Compound, Symmetry, System, Theory, E_vac − E_F [eV]
SrRhBi2, Immm, (101) slab, r²SCAN+rVV10, 3.08
NaCl-type ZrS, -, (100) slab, DFT (r2SCAN), 3.22
Hf4TaOs5, P4/mmm, (111) slab, DFT (r2SCAN), 4.39
Zr3P, P4_2/n, (110) slab, DFT (PBEsol), 3.21
Hf2PSe2, R-3m, (0001) slab, r²SCAN+D4, 5.23
MgCuIn, F-43m, (110) slab, r²SCAN+rVV10, 4.08
La2Cu2Ga, Cmmm, (041) slab, DFT (r2SCAN), 2.85
Cu8Ge, I4/mmm, (301) slab, DFT (r2SCAN), 4.87
ScCo2GeC, Cmcm, "(010) slab, without spin polarization", DFT (r2SCAN), 4.74
Ti2AlGe3, Amm2, (110) surface, DFT (r2SCAN), 4.26
PrIrI, P-3m1, (0001) slab, r²SCAN+rVV10, 4.76
Hf2MoO6, P2_1/c, (011) slab, r²SCAN+rVV10, 4.82
Ti2Ta3B6, Cmmm, (131) slab, DFT (r2SCAN), 4.28
PrFe4B4, P4_2/n, (100) slab, DFT (r2SCAN), 2.84
Ni3B, Pnma, "(110) slab, without spin polarization", DFT-LDA, 5.54
ZrZn, Pm-3m, (111) slab, DFT-LDA, 4.17